Simulation summary

Q: What does scalar-relativistic r²SCAN give for a neutral B atom interacting with a neutral Tc atom in vacuum (lowest electronic state found)?
A: The energy spacing of the two most stable electronic configurations identified at an interatomic distance of 0.8 Å is 0.70 eV, the energy spacing of the two most stable electronic configurations identified at an interatomic distance of 0.9 Å is 0.59 eV, the energy spacing of the two most stable electronic configurations identified at an interatomic distance of 1 Å is 0.31 eV, the energy spacing of the two most stable electronic configurations identified at an interatomic distance of 1.1 Å is 0.98 eV, the energy spacing of the two most stable electronic configurations identified at an interatomic distance of 1.2 Å is 0.98 eV and the energy spacing of the two most stable electronic configurations identified at an interatomic distance of 1.5 Å is 0.93 eV.

Task: estimate the scalar-relativistic r²SCAN result for a neutral Na atom interacting with a neutral Fe atom in vacuum (lowest electronic state found).
Answer: energy spacing of the two most stable electronic configurations identified at an interatomic distance of 1.3 Å 0.07 eV, energy spacing of the two most stable electronic configurations identified at an interatomic distance of 1.4 Å 0.06 eV, energy spacing of the two most stable electronic configurations identified at an interatomic distance of 1.5 Å 0.18 eV, energy spacing of the two most stable electronic configurations identified at an interatomic distance of 1.6 Å 0.23 eV, energy spacing of the two most stable electronic configurations identified at an interatomic distance of 1.8 Å 0.22 eV and energy spacing of the two most stable electronic configurations identified at an interatomic distance of 2 Å 0.14 eV